Mg4HgAl2Te8 [I-4m2, #119] / r2SCAN+rVV10, without spin-orbit coupling, over all directions / effective mass of electrons 0.17 m₀
Cd4OS3 [I-42m, #121] / HSE06 with spin-orbit coupling where it matters, over all directions / effective mass of electrons 0.17 m₀
PbHg3CdZn4Sn3O16 [P1] / r2SCAN, without spin-orbit coupling, over all directions / effective mass of electrons 0.17 m₀
ordered Mg0.5Zn0.5InNS [Pca21, #29], carriers: electrons / HSE06 with spin-orbit coupling where it matters, over all directions / effective mass of electrons 0.22 m₀
ordered Hg0.25Cd0.5Zn0.25S [Pmn21, #31], carriers: electrons / HSE06 with spin-orbit coupling where it matters, over all directions / effective mass of electrons 0.17 m₀
tellurium trioxide (TeO3) [P6322, #182] / HSE06 with spin-orbit coupling where it matters, over all directions / effective mass of electrons 0.26 m₀
CdIn3GeN5 [C2221], carriers: electrons / HSE06 with spin-orbit coupling where it matters, over all directions / effective mass of electrons 0.11 m₀
Cd9O2S7 [P-4m2, #115], carriers: electrons / HSE06 with spin-orbit coupling where it matters, over all directions / effective mass of electrons 0.39 m₀
ordered Ga0.875Al0.125Sb [F-43m, #216] / HSE06 with spin-orbit coupling where it matters, over all directions / effective mass of electrons 0.07 m₀